Relaxed structures from a DFT study of interstitial Li at the intrinsic stacking fault on (111) in AlSb (F-43m)

They can include metastable forms, forms that only their symmetry keeps from distorting, and reference structures, such as a clean host or a free molecule. Many lattices were held, and may come from another functional. Learned potentials proposed many of the starting structures, and made any amorphous part.

A periodic cell with the fault and a point defect at one site (96 Al, 1 Li and 96 Sb atoms, charge +1), relaxed in r2SCAN:
193
Lattice="13.1117 -7.5701 0 0 15.1401 0 0 0 28.5801" pbc="T T T"
Sb 6.556 -3.785 2.646
Sb 10.928 -3.786 2.646
Sb 4.371 -0.001 2.648
Sb 2.186 3.784 2.647
Sb 6.556 3.784 2.648
Sb 10.926 3.784 2.646
Sb 0.001 7.569 2.646
Sb 8.741 7.569 2.646
Sb 2.186 11.355 2.647
Sb 0 -0.001 2.651
Sb 8.742 -0.001 2.651
Sb 4.371 7.57 2.65
Al 8.741 -5.047 3.531
Al 2.186 -1.262 3.536
Al 6.556 -1.262 3.536
Al 10.929 -1.263 3.536
Al 0.001 2.523 3.536
Al 4.371 2.523 3.535
Al 8.741 2.523 3.536
Al 2.186 6.307 3.536
Al 6.556 6.308 3.536
Al 10.925 6.307 3.536
Al 0 10.093 3.531
Al 4.371 10.095 3.536
Sb 8.742 -5.047 6.208
Sb 2.186 -1.262 6.215
Sb 6.557 -1.262 6.215
Sb 10.93 -1.264 6.216
Sb 0 2.523 6.215
Sb 4.371 2.523 6.215
Sb 8.742 2.523 6.215
Sb 2.186 6.308 6.215
Sb 6.557 6.308 6.215
Sb 10.924 6.306 6.215
Sb 0.001 10.093 6.208
Sb 4.371 10.096 6.215
Al 4.372 -2.52 7.105
Al 8.744 -2.525 7.097
Al 2.186 1.262 7.1
Al 6.557 1.261 7.1
Al 10.93 1.261 7.097
Al 0.004 5.045 7.105
Al 4.371 5.047 7.1
Al 8.739 5.045 7.105
Al 2.185 8.834 7.097
Al 6.558 8.833 7.097
Al 10.925 8.831 7.097
Al -0.001 12.615 7.097
Sb 4.371 -2.519 9.787
Sb 8.743 -2.528 9.775
Sb 2.184 1.261 9.783
Sb 6.557 1.261 9.783
Sb 10.932 1.262 9.775
Sb 0.005 5.044 9.788
Sb 4.371 5.049 9.783
Sb 8.738 5.044 9.788
Sb 13.11 5.042 9.775
Sb 2.182 8.836 9.775
Sb 6.56 8.836 9.775
Sb 10.921 8.833 9.775
Al 6.557 -3.783 10.674
Al 10.928 -3.786 10.674
Al 4.371 0.007 10.676
Al 8.748 -0.004 10.655
Al 2.192 3.782 10.676
Al 6.55 3.782 10.676
Al 10.926 3.783 10.674
Al 0.002 7.57 10.674
Al 4.371 7.579 10.654
Al 8.739 7.57 10.674
Al 13.104 7.566 10.655
Al 2.185 11.358 10.674
Sb 8.786 -0.026 13.347
Sb 13.059 7.542 13.346
Sb 4.369 7.629 13.346
Sb 6.555 -3.774 13.364
Sb 10.934 -3.789 13.364
Sb 4.368 0.011 13.382
Sb 2.193 3.781 13.383
Sb 6.545 3.782 13.383
Sb 10.917 3.78 13.364
Sb 0.007 7.566 13.364
Sb 8.731 7.565 13.364
Sb 2.184 11.366 13.364
Al 2.107 1.217 14.239
Al 6.626 1.221 14.24
Al 4.369 5.137 14.239
Al 8.747 -2.54 14.273
Al 13.109 -2.522 14.283
Al 10.943 1.264 14.273
Al 8.741 5.048 14.282
Al 13.102 5.029 14.274
Al 2.171 8.848 14.274
Al 6.566 8.848 14.274
Al 10.905 8.835 14.274
Al 4.37 12.616 14.282
Li 4.35 2.535 15.513
Sb 10.919 -6.303 16.958
Sb 8.739 -2.53 16.958
Sb 13.103 -2.519 16.964
Sb 2.166 1.252 16.964
Sb 6.568 1.254 16.963
Sb 10.931 1.267 16.957
Sb 4.369 5.068 16.964
Sb 8.748 5.051 16.964
Sb 2.177 8.835 16.958
Sb 6.562 8.835 16.958
Sb 0.001 12.609 16.958
Sb 4.37 12.609 16.964
Al 6.556 -3.785 17.869
Al 10.924 -3.784 17.869
Al 4.369 -0.02 17.873
Al 8.772 -0.018 17.868
Al 13.11 0.002 17.869
Al 2.167 3.796 17.874
Al 6.572 3.796 17.873
Al 10.927 3.785 17.869
Al 4.369 7.612 17.869
Al 8.741 7.571 17.869
Al 13.075 7.55 17.869
Al 2.184 11.354 17.869
Sb 10.923 -3.785 20.537
Sb 0.002 0.001 20.536
Sb 4.369 0.002 20.539
Sb 8.737 0.001 20.535
Sb 13.109 0.001 20.537
Sb 2.186 3.783 20.54
Sb 6.553 3.784 20.539
Sb 10.928 3.785 20.537
Sb 4.37 7.566 20.536
Sb 8.742 7.571 20.537
Sb 2.184 11.353 20.537
Sb 6.556 11.353 20.537
Al 8.74 -5.047 21.433
Al 13.108 -5.045 21.429
Al 6.555 -1.265 21.429
Al 10.925 -1.262 21.428
Al 4.37 2.523 21.435
Al 8.744 2.525 21.429
Al 2.181 6.31 21.429
Al 6.558 6.31 21.429
Al 10.926 6.308 21.429
Al -0.001 10.093 21.433
Al 4.37 10.093 21.429
Al 2.185 13.874 21.429
Sb 2.184 -1.263 24.1
Sb 6.554 -1.262 24.1
Sb 10.924 -1.262 24.099
Sb 0 2.522 24.1
Sb 4.37 2.522 24.104
Sb 8.74 2.522 24.099
Sb 2.184 6.306 24.1
Sb 6.554 6.307 24.1
Sb 10.927 6.308 24.1
Sb -0.001 10.092 24.103
Sb 4.37 10.09 24.1
Sb 8.74 10.092 24.103
Al 10.926 -6.309 24.992
Al 8.74 -2.524 24.991
Al 13.11 -2.524 24.989
Al 2.184 1.26 24.992
Al 6.556 1.26 24.992
Al 10.925 1.261 24.991
Al 4.37 5.046 24.992
Al 8.741 5.046 24.989
Al 2.185 8.83 24.991
Al 6.555 8.83 24.992
Al 0 12.616 24.992
Al 4.37 12.615 24.989
Sb 10.927 -6.31 27.665
Sb 4.37 -2.524 27.662
Sb 8.741 -2.524 27.664
Sb 2.184 1.26 27.665
Sb 6.557 1.26 27.665
Sb 10.926 1.26 27.664
Sb 0 5.045 27.662
Sb 4.37 5.046 27.665
Sb 8.741 5.046 27.662
Sb 2.186 8.83 27.664
Sb 6.555 8.83 27.664
Sb 0 12.616 27.664
Al 6.555 -3.786 28.551
Al 10.927 -3.786 28.551
Al 4.371 -0.001 28.552
Al 8.742 -0.002 28.555
Al 2.185 3.784 28.551
Al 6.556 3.784 28.551
Al 10.926 3.784 28.551
Al 0 7.568 28.551
Al 4.37 7.569 28.555
Al 8.741 7.569 28.55
Al 2.186 11.354 28.551
Al 0 15.138 28.555

A periodic cell with the fault and a point defect at one site (96 Al, 1 Li and 96 Sb atoms, charge +1), relaxed in r2SCAN:
193
Lattice="13.1117 -7.5701 0 0 15.1401 0 0 0 28.5801" pbc="T T T"
Sb 6.556 -3.786 2.652
Sb 10.926 -3.786 2.652
Sb 4.371 -0.001 2.654
Sb 8.743 -0.002 2.657
Sb 2.185 3.784 2.654
Sb 6.556 3.784 2.655
Sb 10.927 3.784 2.653
Sb 0 7.57 2.652
Sb 4.371 7.571 2.657
Sb 8.741 7.57 2.653
Sb 13.11 7.568 2.657
Sb 2.185 11.354 2.652
Al 8.741 -5.047 3.542
Al 2.186 -1.263 3.541
Al 6.556 -1.263 3.541
Al 10.928 -1.264 3.542
Al 0 2.523 3.541
Al 4.371 2.523 3.542
Al 8.742 2.523 3.542
Al 2.185 6.308 3.541
Al 6.556 6.308 3.542
Al 10.925 6.307 3.543
Al 0.001 10.093 3.542
Al 4.371 10.095 3.542
Sb 8.742 -5.046 6.219
Sb 2.186 -1.261 6.217
Sb 6.557 -1.261 6.217
Sb 10.928 -1.262 6.218
Sb 0.001 2.524 6.218
Sb 4.372 2.524 6.218
Sb 8.742 2.524 6.218
Sb 2.186 6.309 6.217
Sb 6.557 6.309 6.218
Sb 10.927 6.308 6.218
Sb 0.001 10.094 6.219
Sb 4.371 10.095 6.218
Al 10.928 -6.308 7.104
Al 4.372 -2.522 7.105
Al 8.742 -2.522 7.104
Al 2.186 1.263 7.104
Al 6.557 1.262 7.104
Al 10.927 1.262 7.104
Al 0.001 5.047 7.105
Al 4.371 5.048 7.104
Al 8.742 5.047 7.106
Al 2.187 8.832 7.104
Al 6.556 8.832 7.104
Al 0.001 12.618 7.104
Sb 10.929 -6.309 9.782
Sb 4.371 -2.523 9.783
Sb 8.74 -2.521 9.781
Sb 2.186 1.262 9.782
Sb 6.556 1.262 9.782
Sb 10.925 1.262 9.781
Sb -0.001 5.047 9.783
Sb 4.371 5.047 9.782
Sb 8.742 5.047 9.783
Sb 2.187 8.83 9.781
Sb 6.554 8.83 9.782
Sb 0.001 12.619 9.782
Al 6.557 -3.786 10.671
Al 10.924 -3.785 10.671
Al 0.002 0.002 10.678
Al 4.371 0.001 10.672
Al 8.74 0.001 10.678
Al 2.185 3.786 10.672
Al 6.556 3.786 10.673
Al 10.929 3.785 10.672
Al 0 7.572 10.671
Al 4.371 7.568 10.678
Al 8.742 7.572 10.671
Al 2.185 11.354 10.671
Sb 10.918 -3.786 13.361
Sb 0.002 0.001 13.372
Sb 4.37 -0.002 13.366
Sb 8.737 0.001 13.372
Sb 13.108 0.006 13.361
Sb 2.182 3.787 13.366
Sb 6.557 3.786 13.367
Sb 10.931 3.784 13.362
Sb 4.37 7.567 13.373
Sb 8.742 7.576 13.361
Sb 2.18 11.35 13.361
Sb 6.558 11.35 13.361
Al 13.102 -2.518 14.238
Al 8.748 5.052 14.24
Al 4.369 12.608 14.24
Al 10.927 -6.306 14.263
Al 8.737 -2.523 14.264
Al 2.19 1.265 14.257
Al 6.549 1.265 14.258
Al 10.923 1.264 14.263
Al 4.369 5.041 14.257
Al 2.183 8.829 14.264
Al 6.556 8.83 14.264
Al 0.002 12.617 14.263
Sb 13.046 -2.485 16.93
Sb 8.8 5.084 16.932
Sb 4.369 12.551 16.932
Sb 10.934 -6.301 16.953
Sb 8.729 -2.519 16.953
Sb 2.189 1.269 16.962
Sb 6.547 1.268 16.963
Sb 10.916 1.27 16.953
Sb 4.368 5.04 16.963
Sb 2.183 8.822 16.954
Sb 6.556 8.822 16.954
Sb 0.009 12.621 16.953
Al 4.369 -0.101 17.818
Al 2.086 3.843 17.815
Al 6.647 3.84 17.817
Al 10.901 -3.788 17.864
Al 8.743 -0.001 17.867
Al 13.101 0.024 17.864
Al 10.948 3.783 17.864
Al 4.369 7.576 17.867
Al 8.749 7.593 17.865
Al 13.107 7.568 17.867
Al 2.171 11.339 17.864
Al 6.567 11.339 17.864
Li 4.358 2.546 18.755
Sb 6.554 -3.783 20.535
Sb 10.927 -3.786 20.535
Sb 4.369 0.008 20.524
Sb 8.748 -0.006 20.534
Sb 2.188 3.782 20.524
Sb 6.548 3.781 20.525
Sb 10.923 3.784 20.535
Sb 0 7.569 20.535
Sb 4.37 7.58 20.535
Sb 8.739 7.569 20.535
Sb 13.102 7.564 20.534
Sb 2.184 11.356 20.535
Al 13.105 -5.06 21.427
Al 8.74 -5.047 21.435
Al 6.566 -1.26 21.427
Al 10.932 -1.266 21.436
Al 8.745 2.511 21.427
Al 2.191 6.319 21.428
Al 6.548 6.318 21.428
Al 10.918 6.304 21.436
Al -0.001 10.093 21.435
Al 4.369 10.101 21.436
Al 2.172 13.879 21.427
Al 4.369 2.523 21.539
Sb 13.11 -5.045 24.1
Sb 6.551 -1.265 24.099
Sb 10.924 -1.263 24.105
Sb 8.74 2.525 24.1
Sb 13.11 2.522 24.105
Sb 2.18 6.305 24.1
Sb 6.557 6.305 24.1
Sb 10.926 6.307 24.106
Sb 4.369 10.091 24.106
Sb 8.739 10.092 24.105
Sb 2.187 13.875 24.099
Sb 4.369 2.522 24.177
Al 8.739 -2.526 24.996
Al 13.108 -2.524 24.999
Al 2.163 1.248 25.011
Al 6.574 1.248 25.011
Al 10.925 1.26 24.996
Al 8.742 5.046 25
Al 4.369 5.069 25.012
Al 2.183 8.83 24.996
Al 6.555 8.83 24.997
Al 10.924 8.83 24.996
Al -0.001 12.614 24.996
Al 4.369 12.613 24.999
Sb 10.926 -6.31 27.668
Sb 8.739 -2.525 27.668
Sb 13.11 -2.525 27.67
Sb 2.181 1.258 27.679
Sb 6.559 1.258 27.679
Sb 10.925 1.26 27.668
Sb 4.37 5.049 27.68
Sb 8.741 5.045 27.67
Sb 2.184 8.829 27.668
Sb 6.555 8.829 27.668
Sb 0 12.616 27.668
Sb 4.37 12.614 27.67
Al 10.924 -3.787 28.559
Al 4.37 -0.004 28.562
Al 8.745 -0.004 28.565
Al 13.11 -0.001 28.559
Al 2.182 3.784 28.562
Al 6.557 3.784 28.562
Al 10.927 3.783 28.559
Al 4.37 7.573 28.565
Al 8.741 7.569 28.559
Al 13.107 7.566 28.565
Al 2.184 11.352 28.559
Al 6.556 11.352 28.559

A periodic cell with the fault and a point defect at one site (96 Al, 1 Li and 96 Sb atoms, charge +1), relaxed in r2SCAN:
193
Lattice="13.1117 -7.5701 0 0 15.1401 0 0 0 28.5801" pbc="T T T"
Sb 8.74 0 2.647
Sb 2.19 3.782 2.645
Sb 8.751 7.57 2.648
Sb 2.19 11.344 2.647
Sb 6.561 -3.788 2.655
Sb 10.932 -3.792 2.657
Sb 0.002 -0.002 2.657
Sb 4.378 -0.001 2.657
Sb 6.56 3.779 2.657
Sb 10.931 3.781 2.655
Sb 0.007 7.567 2.657
Sb 4.372 7.567 2.658
Al 6.562 -1.266 3.543
Al 10.926 -1.263 3.519
Al 0.012 2.524 3.537
Al 4.368 2.524 3.537
Al 8.747 2.52 3.543
Al 2.19 6.297 3.538
Al 6.565 6.307 3.522
Al 10.93 6.303 3.543
Al 0.004 10.091 3.542
Al 4.377 10.091 3.543
Al 8.745 10.09 3.542
Al 2.19 13.869 3.518
Sb 8.752 -5.046 6.222
Sb 6.549 -1.261 6.222
Sb 10.867 -1.231 6.2
Sb 0.009 2.523 6.232
Sb 4.364 2.521 6.231
Sb 8.735 2.525 6.222
Sb 2.186 6.294 6.233
Sb 6.614 6.336 6.202
Sb 10.938 6.308 6.222
Sb 0.003 10.078 6.221
Sb 4.375 10.078 6.222
Sb 2.187 13.801 6.199
Al 8.72 -2.532 7.129
Al 13.02 -2.473 7.085
Al 2.187 1.147 7.083
Al 6.562 1.255 7.134
Al 10.921 1.279 7.129
Al 8.765 5.039 7.129
Al 13.099 5.023 7.13
Al 4.459 5.091 7.087
Al 2.189 8.831 7.134
Al 6.567 8.847 7.129
Al 10.925 8.825 7.135
Al 4.388 12.594 7.129
Li 2.165 3.765 8.032
Sb 4.374 -2.526 9.8
Sb 8.745 -2.527 9.8
Sb 2.188 1.263 9.792
Sb 6.567 1.254 9.802
Sb 10.931 1.256 9.8
Sb 0.007 5.04 9.794
Sb 4.367 5.038 9.794
Sb 8.743 5.042 9.801
Sb 2.189 8.837 9.802
Sb 6.558 8.826 9.8
Sb 10.921 8.823 9.802
Sb 0.004 12.614 9.801
Al 10.923 -3.799 10.702
Al 4.387 -0.003 10.701
Al 8.751 -0.007 10.709
Al 6.565 3.771 10.701
Al 10.931 3.78 10.707
Al 0.01 7.577 10.702
Al 4.368 7.576 10.701
Al 8.738 7.562 10.709
Al 13.102 7.566 10.701
Al 2.19 11.359 10.709
Al 6.56 11.351 10.707
Al 2.188 3.781 10.814
Sb 6.56 -3.788 13.388
Sb 10.929 -3.788 13.384
Sb 4.376 -0.004 13.383
Sb 8.745 -0.003 13.389
Sb 6.562 3.782 13.384
Sb 10.931 3.782 13.388
Sb 0.004 7.568 13.384
Sb 4.376 7.569 13.384
Sb 8.746 7.568 13.39
Sb 2.19 11.351 13.389
Sb 0.003 15.136 13.383
Sb 2.189 3.782 13.459
Al 10.931 -6.311 14.291
Al 8.743 -2.525 14.291
Al 13.096 -2.515 14.305
Al 2.189 1.235 14.303
Al 6.56 1.259 14.291
Al 10.929 1.26 14.291
Al 8.747 5.045 14.291
Al 4.395 5.056 14.303
Al 2.19 8.828 14.291
Al 6.562 8.831 14.291
Al 0.004 12.612 14.29
Al 4.375 12.612 14.29
Sb 10.934 -6.31 16.973
Sb 4.377 -2.525 16.973
Sb 8.748 -2.525 16.973
Sb 2.192 1.256 16.982
Sb 6.562 1.26 16.973
Sb 10.933 1.26 16.973
Sb 0.003 5.047 16.983
Sb 4.38 5.047 16.982
Sb 8.747 5.045 16.973
Sb 2.192 8.829 16.973
Sb 6.562 8.83 16.973
Sb 0.006 12.615 16.973
Al 6.562 -3.786 17.867
Al 10.93 -3.788 17.872
Al 4.38 -0.004 17.871
Al 8.748 -0.002 17.867
Al 2.192 3.783 17.868
Al 6.565 3.782 17.871
Al 10.933 3.784 17.867
Al 0.006 7.572 17.872
Al 4.378 7.572 17.871
Al 8.748 7.568 17.867
Al 2.192 11.354 17.867
Al 0.005 15.136 17.871
Sb 6.563 -3.787 20.54
Sb 10.932 -3.787 20.543
Sb 0.006 -0.003 20.543
Sb 4.378 -0.003 20.543
Sb 8.748 -0.002 20.54
Sb 2.192 3.783 20.54
Sb 6.564 3.783 20.543
Sb 10.934 3.783 20.54
Sb 0.007 7.569 20.544
Sb 4.378 7.569 20.543
Sb 8.749 7.568 20.54
Sb 2.192 11.353 20.54
Al 8.747 -5.049 21.43
Al 2.192 -1.265 21.429
Al 6.564 -1.264 21.43
Al 10.933 -1.263 21.429
Al 0.007 2.521 21.428
Al 4.378 2.522 21.428
Al 8.749 2.521 21.43
Al 2.193 6.307 21.428
Al 6.564 6.307 21.429
Al 10.932 6.306 21.43
Al 0.007 10.093 21.431
Al 4.378 10.093 21.431
Sb 8.748 -5.051 24.106
Sb 2.194 -1.266 24.105
Sb 6.565 -1.266 24.106
Sb 10.933 -1.264 24.105
Sb 0.009 2.52 24.104
Sb 4.378 2.521 24.103
Sb 8.75 2.519 24.106
Sb 2.193 6.305 24.104
Sb 6.565 6.305 24.104
Sb 10.934 6.304 24.106
Sb 0.008 10.092 24.106
Sb 4.379 10.091 24.106
Al 10.935 -6.312 24.989
Al 4.38 -2.526 24.993
Al 8.75 -2.528 24.993
Al 2.193 1.258 24.99
Al 6.563 1.259 24.989
Al 10.936 1.258 24.993
Al 0.007 5.044 24.989
Al 4.379 5.044 24.989
Al 8.749 5.042 24.993
Al 2.193 8.828 24.988
Al 6.563 8.828 24.993
Al 0.009 12.615 24.993
Sb 10.934 -6.312 27.666
Sb 4.379 -2.525 27.671
Sb 8.749 -2.528 27.671
Sb 2.192 1.257 27.667
Sb 6.561 1.259 27.666
Sb 10.935 1.258 27.671
Sb 0.005 5.044 27.667
Sb 4.378 5.044 27.667
Sb 8.747 5.042 27.671
Sb 2.192 8.827 27.666
Sb 6.561 8.828 27.671
Sb 0.006 12.615 27.671
Al 8.746 -0.002 28.549
Al 2.192 3.782 28.543
Al 8.749 7.567 28.55
Al 2.193 11.35 28.548
Al 6.563 -3.789 28.556
Al 10.935 -3.79 28.555
Al 0.006 -0.001 28.555
Al 4.378 -0.001 28.555
Al 6.561 3.78 28.556
Al 10.933 3.782 28.556
Al 0.009 7.566 28.555
Al 4.375 7.566 28.556

A periodic cell with the fault and a point defect at one site (96 Al, 1 Li and 96 Sb atoms, charge +1), relaxed in r2SCAN:
193
Lattice="13.1117 -7.5701 0 0 15.1401 0 0 0 28.5801" pbc="T T T"
Sb 10.931 -3.789 2.665
Sb 0.005 -0.004 2.665
Sb 4.377 -0.005 2.667
Sb 8.746 -0.003 2.663
Sb 2.19 3.781 2.665
Sb 6.561 3.781 2.663
Sb 10.931 3.781 2.663
Sb 0.005 7.568 2.667
Sb 4.375 7.567 2.663
Sb 8.745 7.566 2.667
Sb 2.19 11.351 2.663
Sb 6.56 11.351 2.663
Al 8.745 -5.05 3.552
Al 2.191 -1.266 3.552
Al 6.563 -1.266 3.553
Al 10.931 -1.265 3.552
Al 0.005 2.52 3.552
Al 4.376 2.52 3.551
Al 8.746 2.52 3.553
Al 2.191 6.305 3.552
Al 6.559 6.304 3.553
Al 10.931 6.304 3.552
Al 0.005 10.092 3.553
Al 4.375 10.089 3.553
Sb 8.746 -5.049 6.227
Sb 2.19 -1.264 6.227
Sb 6.562 -1.265 6.228
Sb 10.931 -1.264 6.227
Sb 0.005 2.521 6.228
Sb 4.376 2.521 6.227
Sb 8.746 2.521 6.229
Sb 2.19 6.306 6.227
Sb 6.56 6.306 6.228
Sb 10.932 6.306 6.227
Sb 0.005 10.092 6.228
Sb 4.375 10.091 6.229
Al 10.931 -6.311 7.113
Al 4.376 -2.525 7.113
Al 8.747 -2.526 7.115
Al 2.191 1.259 7.112
Al 6.56 1.259 7.113
Al 10.932 1.259 7.113
Al 0.005 5.045 7.113
Al 4.375 5.044 7.114
Al 8.746 5.046 7.113
Al 2.189 8.829 7.113
Al 6.562 8.829 7.113
Al 0.005 12.616 7.114
Sb 10.932 -6.311 9.791
Sb 4.375 -2.523 9.79
Sb 8.746 -2.526 9.792
Sb 2.191 1.259 9.791
Sb 6.559 1.259 9.79
Sb 10.933 1.257 9.79
Sb 0.005 5.044 9.791
Sb 4.376 5.045 9.791
Sb 8.747 5.047 9.79
Sb 2.189 8.828 9.79
Sb 6.564 8.829 9.79
Sb 0.005 12.614 9.791
Al 6.559 -3.788 10.68
Al 10.932 -3.788 10.681
Al 0.006 -0.002 10.681
Al 4.374 -0.001 10.687
Al 8.746 0 10.679
Al 2.191 3.782 10.681
Al 6.564 3.782 10.679
Al 10.931 3.781 10.679
Al 0.006 7.565 10.688
Al 4.377 7.57 10.679
Al 8.749 7.569 10.688
Al 2.192 11.351 10.679
Sb 10.932 -3.788 13.376
Sb 4.374 -0.003 13.382
Sb 8.745 0.001 13.37
Sb 2.194 3.782 13.375
Sb 6.569 3.779 13.369
Sb 10.928 3.775 13.369
Sb 0.007 7.562 13.382
Sb 4.379 7.573 13.369
Sb 8.75 7.568 13.383
Sb 2.196 11.346 13.369
Sb 6.556 11.35 13.37
Sb 0.007 15.134 13.376
Al 8.74 -2.524 14.249
Al 4.386 5.048 14.246
Al 0.006 12.603 14.247
Al 10.939 -6.31 14.269
Al 2.186 1.26 14.269
Al 6.561 1.259 14.273
Al 10.931 1.255 14.273
Al 0.007 5.036 14.269
Al 8.75 5.042 14.273
Al 2.193 8.825 14.273
Al 6.564 8.83 14.273
Al 4.374 12.612 14.273
Sb 8.69 -2.494 16.941
Sb 4.442 5.08 16.937
Sb 0.007 12.544 16.939
Sb 10.941 -6.309 16.973
Sb 10.932 1.246 16.963
Sb 2.187 1.262 16.974
Sb 6.555 1.264 16.963
Sb 0.01 5.035 16.973
Sb 8.759 5.046 16.963
Sb 2.193 8.817 16.963
Sb 6.572 8.836 16.963
Sb 4.367 12.616 16.963
Al 10.844 -3.737 17.828
Al 2.292 3.837 17.825
Al 0.007 15.031 17.828
Al 4.383 -0.007 17.877
Al 8.74 0.016 17.874
Al 6.587 3.778 17.873
Al 10.921 3.763 17.873
Al 0.007 7.571 17.877
Al 4.387 7.589 17.873
Al 8.744 7.563 17.876
Al 2.205 11.334 17.873
Al 6.542 11.349 17.874
Li 0.031 2.527 18.76
Sb 6.563 -3.79 20.545
Sb 10.938 -3.793 20.536
Sb 0.006 0.002 20.536
Sb 4.384 -0.01 20.545
Sb 8.748 -0.006 20.545
Sb 2.188 3.778 20.535
Sb 6.56 3.78 20.544
Sb 10.932 3.783 20.544
Sb 0.005 7.575 20.544
Sb 4.374 7.565 20.544
Sb 8.738 7.561 20.544
Sb 2.19 11.352 20.544
Al 2.203 -1.266 21.438
Al 6.568 -1.27 21.446
Al 10.939 -1.257 21.438
Al 4.383 2.507 21.438
Al 8.747 2.519 21.444
Al 2.183 6.315 21.438
Al 6.554 6.3 21.445
Al 10.919 6.305 21.438
Al 0.005 10.097 21.445
Al 4.376 10.089 21.444
Al 8.742 10.077 21.438
Al 0.006 2.52 21.549
Sb 8.746 -5.048 24.11
Sb 6.56 -1.266 24.116
Sb 10.928 -1.268 24.11
Sb 4.376 2.522 24.11
Sb 8.746 2.519 24.114
Sb 2.193 6.302 24.11
Sb 6.561 6.304 24.115
Sb 10.934 6.302 24.11
Sb 0.004 10.088 24.115
Sb 4.375 10.089 24.114
Sb 2.187 13.871 24.11
Sb 0.005 2.519 24.187
Al 8.744 -2.527 25.01
Al 2.21 1.245 25.021
Al 6.561 1.257 25.007
Al 10.93 1.257 25.006
Al 4.377 5.044 25.009
Al 8.746 5.042 25.006
Al 0.005 5.066 25.022
Al 2.19 8.828 25.006
Al 6.56 8.828 25.006
Al 10.911 8.815 25.021
Al 0.004 12.61 25.01
Al 4.375 12.611 25.006
Sb 8.745 -2.528 27.681
Sb 2.193 1.255 27.689
Sb 6.56 1.258 27.679
Sb 10.931 1.256 27.678
Sb 0.005 5.046 27.69
Sb 4.376 5.042 27.68
Sb 8.747 5.043 27.678
Sb 2.19 8.826 27.678
Sb 6.562 8.827 27.678
Sb 10.928 8.825 27.689
Sb 0.005 12.611 27.68
Sb 4.374 12.612 27.679
Al 10.929 -3.788 28.573
Al 4.379 -0.007 28.575
Al 8.746 -0.004 28.57
Al 2.192 3.781 28.572
Al 6.562 3.78 28.569
Al 10.93 3.779 28.569
Al 0.005 7.57 28.576
Al 4.376 7.566 28.57
Al 8.742 7.563 28.575
Al 2.191 11.349 28.57
Al 6.56 11.35 28.57
Al 0.005 15.133 28.572
